With DFT-PBEsol, we obtain for CaCdGe (space group #189) (r2SCAN-optimized geometry) a ballistic conductance per unit area across the (0001) plane of 0.0760 ×10¹⁵ S/m², a ballistic conductance per unit area across the (10-10) plane of 0.0656 ×10¹⁵ S/m², a ballistic conductance per unit area across the (11-20) plane of 0.0657 ×10¹⁵ S/m² and a ballistic conductance per unit area across the (10-11) plane of 0.0757 ×10¹⁵ S/m².

Calculations on full-Heusler LiIrGa2 (r2SCAN-optimized geometry) with DFT-PBEsol yield a ballistic conductance per unit area across the (001) plane of 0.941 ×10¹⁵ S/m², a ballistic conductance per unit area across the (110) plane of 0.914 ×10¹⁵ S/m² and a ballistic conductance per unit area across the (111) plane of 0.920 ×10¹⁵ S/m².

With DFT-PBEsol, we obtain for Ca2MgPd2 (space group #71) (remark: not checked against measurements) a ballistic conductance per unit area across the (111) plane of 0.555 ×10¹⁵ S/m² and a ballistic conductance per area, mean over all planes of 0.525 ×10¹⁵ S/m².

Calculations on SrPd3O4 (space group Pm-3n) (r2SCAN structure) with LAK (remark: it has a gap, or nearly one, in some functional, so may be no metal) yield a ballistic conductance per unit area across the (001) plane of 0.0546 ×10¹⁵ S/m², a ballistic conductance per unit area across the (110) plane of 0.0563 ×10¹⁵ S/m² and a ballistic conductance per unit area across the (111) plane of 0.0563 ×10¹⁵ S/m².